Simulation summary

1. stannite Cu2BeSnS4: r²SCAN shear modulus 37 GPa, Young's modulus 97 GPa
2. ZnBe2Te3 (Cc): r²SCANh, of the electrons alone, at long wavelengths birefringence 0.016, refractive index 2.638
3. La3InTe6 (Cmc21), (110) surface: r²SCAN+rVV10 ionization energy 4.76 eV
4. Cd1 Cu2 S3 Se1 Sn1 (Cm): BSE on r²SCAN linear dichroism of the S K edge 0.27 Mb, depth of the S K edge's first peak under the conduction band by the Bethe-Salpeter equation -0.3 eV
5. Ge1 Mg5 Rh6 (Immm): r²SCAN formation energy -0.58 eV/atom
6. K1 Na2 (P63/mmc), (10-12) face: r²SCAN surface energy 0.19 J/m2
7. Hf2 Si1 (I4/mcm): PBEsol phonon-limited resistivity at 300 K 22.3 μΩ cm
8. Ni2V8O15 (C2/c): r²SCAN+U formation energy -2.29 eV/atom
9. c-ZrO2, (331) face: r²SCAN+rVV10 surface energy 1.48 J/m2; vs expt.: ZrO2 (phase not stated): mean surface energy = 0.6 J/m²
10. Ac1 As1 (Fm-3m): r²SCAN lattice thermal conductivity along a at 300 K by the Boltzmann equation in r2SCAN 10.16 W/(m K), lattice thermal conductivity along b at 300 K by the Boltzmann equation in r2SCAN 10.16 W/(m K), lattice thermal conductivity along c at 300 K by the Boltzmann equation in r2SCAN 10.16 W/(m K), free path beyond which half of the heat is carried at 300 K by the Boltzmann equation in r2SCAN 49.2 nm, mean lattice thermal conductivity with one isotope of each element at 300 K by the Boltzmann equation in r2SCAN 10.16 W/(m K), share of the heat-carrying phonons' scattering that is by four-phonon collisions at 300 K by the Boltzmann equation in r2SCAN 11.4 %
11. N1 O1 Zr4 (P-3m1): r²SCAN phonon-limited resistivity at 300 K 51.1 μΩ cm
12. Os1 Ta2 W1 (Fm-3m): Eliashberg theory (on r²SCAN's linear response, with PBEsol's spin-orbit correction) Sommerfeld coefficient γ in r2SCAN, with any correction for spin-orbit coupling 2.75 mJ/(mol K²), superconducting temperature by anisotropic Eliashberg theory in r2SCAN, with any correction for spin-orbit coupling 0.0 K, electron-phonon coupling λ in r2SCAN, with any correction for spin-orbit coupling 0.14, superconducting temperature by isotropic Eliashberg theory in r2SCAN, with any correction for spin-orbit coupling 0.0 K, product of λ and the phonons' mean square energy 59.3 meV², logarithmic mean energy of the phonons that couple in r2SCAN, with any correction for spin-orbit coupling 18.3 meV
13. As2 Pd1 Pt1 Sr1 (P21/c), (10-2) face: r²SCAN+rVV10 surface energy 0.90 J/m2
14. Si2 Zr1 (Fddd): G₀W₀@r²SCAN lifetime of electrons at 2 eV by G0W0 13.4 fs, inelastic mean free path of electrons at 2 eV by G0W0 8.3 nm, inelastic mean free path of electrons at 5 eV by G0W0 1.4 nm, lifetime of holes at 2 eV by G0W0 8.3 fs, inelastic mean free path of holes at 2 eV by G0W0 3.36 nm
15. Al2 Ge2 O7 (C2/c): an optimally tuned hybrid (PBE-based, with a spin-orbit correction) calculated excess of the least direct gap over the band gap, by the optimally tuned hybrid 0.00 eV
16. Ga1 Rh3 Sr2 (R-3m): G₀W₀@r²SCAN lifetime of electrons at 2 eV by G0W0 6.3 fs, inelastic mean free path of electrons at 2 eV by G0W0 3.6 nm, inelastic mean free path of electrons at 5 eV by G0W0 0.9 nm, lifetime of holes at 2 eV by G0W0 2.5 fs, inelastic mean free path of holes at 2 eV by G0W0 0.5 nm